First-principles data

We ran optB88-vdW//rev-vdW-DF2 on the reaction Rh(C2H4)2(Cp)* → Rh(cyclo[CCHCHCHCH])(C2H4)2* + H* on Rh(211) precovered with 7.9 NH per nm² (1.78 nm² cell) (remark: the same calculation in rev-vdW-DF2 missed its lab check on clean surfaces' barriers; the clean surface was searched harder than the layer; it binds differently on the clean surface; the clean surface's value is doubtful) and found that its ΔΔE_TS (covered − clean, each vs. gas phase) is 2.35 eV.
We ran r2SCAN+rVV10//rev-vdW-DF2 on the reaction CH3CH2I* → CH2CH2I* + H* on Ru(0001) precovered with 0.6 p-cymene per nm² (1.59 nm² cell, cymene: p-cymene) (remark: the same calculation in rev-vdW-DF2 missed its lab check on clean surfaces' barriers; the saddle is mainly another motion than the bond's breaking; a reactant or product has no intact minimum; the clean surface's cell may differ in width; the clean surface's value is doubtful; further bonds break past the saddle) and found that its ΔΔE_TS (covered − clean, each vs. gas phase) is 0.21 eV.
When Mo–Cl bond scission in surface-bound Mo((CH3)3CN)2Cl2, yielding Mo((CH3)3CN)2Cl* and Cl*, on a (110) molybdenum surface with 14.3 coadsorbed Zn atoms per nm² (1.75 nm² cell) is calculated with r2SCAN+rVV10//rev-vdW-DF2 (remark: the same calculation in rev-vdW-DF2 missed its lab check on clean surfaces' barriers; the clean surface's value is doubtful), the ΔΔE_TS (covered − clean, each vs. gas phase) is 4.09 eV.
When the reaction AlI3* → AlI2* + I* on Al-terminated Al3Ti(110) precovered with 3.6 CH3CH(CH3)O per nm² (1.4 nm² cell) is calculated with RPBE//rev-vdW-DF2 (remark: the saddle has no imaginary mode on a rigid slab; the layer rearranges into a higher form than its reference, and a lower one may exist; the top lies below the separated reactants or products), the ΔΔE_TS (covered − clean, each vs. gas phase) is 3.01 eV.